Computed values

Formula  System  Theory  net magnetic moment of the simulation cell (spin only) [Bohr magnetons]  Maximum site-projected spin moment [Bohr magnetons]
B-type yttrium oxide  substitutional hydrogen impurity at the oxygen site (HO) (site 5 of 5), 1 of 18 replaced  r2SCAN+D3(BJ)  1  0.039